Simulation summary

| Crystal | Space group | Case | Functional | Remark | Maximum zone-center phonon frequency (no LO-TO splitting) [cm^-1] |
|---|---|---|---|---|---|
| Cr2Ga2Se5 | P-3m1 | - | r²SCAN+rVV10 | without LO-TO splitting | 284 |
| Sc5Co4In | P4/mmm | - | PET-OMat-S (machine-learned potential) | without LO-TO splitting | 303 |
| ScZrBi | P4/nmm, tetragonal | - | vdW-DF3-opt2 | without LO-TO splitting | 231 |
| UCuGa | P-62m, hexagonal | - | PBEsol | without LO-TO splitting | 226 |
| Ta8Co | I4/mmm, tetragonal | - | SevenNet-l3i5 (machine-learned potential) | without LO-TO splitting | 203 |
| Fe6CoPtNi4 | Amm2, orthorhombic | - | EAM (force field) | without LO-TO splitting | 295 |
| Ba5Al6 | P-6m2, hexagonal | - | HSE06 | without LO-TO splitting | 311 |
| strontium scandate | Ama2, orthorhombic | - | rigid-ion Morse (force field) | without LO-TO splitting | 835 |
| Ni12AlBi3 | P4/mmm, tetragonal | - | SevenNet-0 (machine-learned potential) | without LO-TO splitting | 313 |
| Ga6S2OSe6 | Imm2 | - | SevenNet-0 (machine-learned potential) | without LO-TO splitting | 698 |
| Rb4Te3Se | Pm | - | PET-OMat-S (machine-learned potential) | without LO-TO splitting | 190 |
| Sc3Ir2Mg3 | P-62m, hexagonal | - | PBEsol | without LO-TO splitting | 290 |
| GeSeTe | - | sheet, +1% biaxial strain in its plane | r2SCAN | without LO-TO splitting | 242 |
| TbInS2 | R-3m, rhombohedral | - | MACE-MPA-0 (machine-learned potential) | without LO-TO splitting | 260 |
| HfNb3N2 | P4mm, tetragonal | - | HSE06 | without LO-TO splitting | 671 |
| BaZrSn2O7 | C2, monoclinic | - | SevenNet-0 (machine-learned potential) | without LO-TO splitting | 736 |